Simulation summary

* HfO$_{2}$:Si (Pca2₁, Si on 6.25% of cation sites), film orientation (001), +1% biaxial strain, Hf$_{30}$Si$_{2}$O$_{64}$ simulation cell, one quasi-random structure: r2SCAN+rVV10 (remark: the polar phase is strongly distorted) mean Born effective charge of Si 4.21 e, mean Born effective charge of Hf 5.18 e, mean Born effective charge of O -2.56 e